First-principles data

1. Y₂ScAlO₆(010) surface (space group P2₁/c), 11.1 Å thick film: MACE-MPA-0 (machine-learned potential) specific surface energy 1.2 J/m2
2. TaIr(110) surface (space group I4₁/amd), 9.6 Å thick film: r2SCAN+rVV10 specific surface energy 3.3 J/m2
3. BaNi₂Si(101̄0) surface (space group P6₃/mmc), 13.9 Å thick film: HSE06 (remark: doubtful: it includes the strain energy of another functional's geometry) specific surface energy 1.2 J/m2
4. hexagonal La₂O₃(101̄1) surface, 5.9 Å thick film: r2SCAN specific surface energy 1.0 J/m2